{"compound": "PrAlH6", "space_group": "R-3m", "method": "r2SCAN", "crystallographic density Dx [g/cm3]": 3.84, "ΔE vs. competing phases [meV per atom]": -19}
{"compound": "Hf₂N₂O", "space_group": "Ibca", "method": "r2SCAN", "crystallographic density Dx [g/cm3]": 10.51, "ΔE vs. competing phases [meV per atom]": 10, "E_coh [eV atom⁻¹]": 7.49}
{"compound": "AsYZr", "space_group": "P4/nmm", "method": "PBE", "crystallographic density Dx [g/cm3]": 6.29, "ΔE vs. competing phases [meV per atom]": 34, "E_coh [eV atom⁻¹]": 5.46, "DOS at the Fermi level [per eV per atom]": 0.99}
{"compound": "Ni₂Sb₂Tb", "space_group": "P4/nmm", "method": "r2SCAN", "crystallographic density Dx [g/cm3]": 9.00, "ΔE vs. competing phases [meV per atom]": 93, "DOS at the Fermi level [per eV per atom]": 0.39}
{"compound": "Zr2TlC", "space_group": "P63/mmc", "method": "r2SCAN+rVV10", "crystallographic density Dx [g/cm3]": 9.02, "E_coh [eV atom⁻¹]": 6.29, "DOS at the Fermi level [per eV per atom]": 0.28, "expt.": "density = 9.17 g/cm³ (M2AX (211 MAX phase), theoretical density from lattice parameters)"}
{"compound": "CaPd₃", "space_group": "P6₃/mmc", "method": "r2SCAN", "crystallographic density Dx [g/cm3]": 8.62, "E_coh [eV atom⁻¹]": 4.08, "DOS at the Fermi level [per eV per atom]": 0.85}
{"compound": "BeAl2O4", "space_group": "Pnma", "method": "r2SCAN", "crystallographic density Dx [g/cm3]": 3.71, "ΔE vs. competing phases [meV per atom]": -16, "E_coh [eV atom⁻¹]": 6.42, "expt.": "density = 3.72 g/cm³ (chrysoberyl)"}
{"compound": "hexagonal PtSn", "method": "r2SCAN", "crystallographic density Dx [g/cm3]": 12.83, "ΔE vs. competing phases [meV per atom]": -82, "E_coh [eV atom⁻¹]": 5.04, "DOS at the Fermi level [per eV per atom]": 0.34, "expt.": "density = 13.18 g/cm³ (niggliite, nickeline group)"}
{"compound": "vacancy-ordered double perovskite HfI₆Rb₂", "method": "r2SCAN+rVV10", "crystallographic density Dx [g/cm3]": 4.89, "ΔE vs. competing phases [meV per atom]": 8, "E_coh [eV atom⁻¹]": 3.28}
{"compound": "marcasite FeTe₂", "space_group": "Pnnm", "method": "r2SCAN+rVV10", "crystallographic density Dx [g/cm3]": 8.23, "ΔE vs. competing phases [meV per atom]": -35, "E_coh [eV atom⁻¹]": 3.41, "expt.": "density = 8.067 g/cm³ (frohbergite, calculated from X-ray cell), cohesive energy = 3.02 eV per atom (atomization enthalpy at 298 K, from formation enthalpy)"}
{"compound": "EuSb₂Zn₂", "space_group": "P-3m1", "method": "r2SCAN+rVV10", "crystallographic density Dx [g/cm3]": 6.75, "ΔE vs. competing phases [meV per atom]": -14, "E_coh [eV atom⁻¹]": 2.86, "DOS at the Fermi level [per eV per atom]": 0.12}
{"compound": "KTh2Te6", "space_group": "Amm2", "method": "PBE", "crystallographic density Dx [g/cm3]": 6.35, "E_coh [eV atom⁻¹]": 4.21, "DOS at the Fermi level [per eV per atom]": 0.10}
{"compound": "AuCu3-type LaPd₃", "method": "r2SCAN", "crystallographic density Dx [g/cm3]": 10.26, "ΔE vs. competing phases [meV per atom]": -60, "E_coh [eV atom⁻¹]": 4.88, "DOS at the Fermi level [per eV per atom]": 0.23}
{"compound": "BeCl₆Mg₂", "space_group": "P-31m", "method": "r2SCAN+rVV10", "crystallographic density Dx [g/cm3]": 2.42, "E_coh [eV atom⁻¹]": 3.65}
{"compound": "Co₄Ge₃Zn₃", "space_group": "I4/mmm", "method": "r2SCAN", "crystallographic density Dx [g/cm3]": 8.40, "E_coh [eV atom⁻¹]": 3.53, "DOS at the Fermi level [per eV per atom]": 0.24}
{"compound": "MgNd₂O₆Ti", "space_group": "P2₁/c", "method": "r2SCAN", "crystallographic density Dx [g/cm3]": 6.36, "ΔE vs. competing phases [meV per atom]": -26}